Simulation summary

CuCdAlTe3 (space group C2221) by r2SCAN+rVV10 => magnetic moment per atom 0.00 Bohr magnetons per atom
rhenium (Re) (space group Fm-3m) by DFT (r2SCAN) => formation energy from the elements 0.06 eV per atom
ZrPdAl2 (space group Cmcm), (021) surface by DFT (r2SCAN) => work function Φ 4.47 eV
SrNdCuS3 (space group Pnma), (101) facet by r2SCAN+rVV10 (remark: about 1.0 eV less on a face of like energy; 4f levels left out) => electron affinity at the semilocal level 4.34 eV, ionisation potential from a semi-local functional 5.73 eV
hexagonal lithium peroxide (space group P63/mmc) by hybrid DFT (HSE06) => formation energy from the elements -1.43 eV per atom; vs expt.: formation enthalpy -633.9 kJ/mol (hexagonal, 298 K)
HfZr3O (space group Pm-3m), (111) surface by r2SCAN+rVV10 => surface energy 2.10 J/m²
perovskite calcium ruthenium trioxide, (010) facet by RPBE => DFT (RPBE) adsorption energy for O* 1.29 eV
Y2IrSi (space group Amm2) by DFT (r2SCAN) => E_form of the lowest-energy stoichiometric antisite pair 0.61 eV